Computed values

| Formula | Space group | Method | Remark | Result |
|---|---|---|---|---|
| ScTi4N5 | C2/m | r2SCAN meta-GGA | - | energy given off on taking up solid Cu 0.00 eV per Cu atom; mass that the first step takes up as Cu 0.0 % |
| Lu2Ni5B4 | C2/m | r2SCAN meta-GGA | the crystal is unstable | energy given off on taking up solid Cu 0.81 eV per Cu atom |
| ZnMoN2 | P63mc | r2SCAN meta-GGA | the crystal is unstable | energy given off on taking up solid Cu 0.32 eV per Cu atom |
| Ti4ZnN2 | Cmcm | r2SCAN meta-GGA | the crystal is unstable | energy given off on taking up solid Cu 0.07 eV per Cu atom |
| Y3Zr2N4 | P-3m1 | r2SCAN meta-GGA | the crystal is unstable | energy given off on taking up solid Cu 1.37 eV per Cu atom |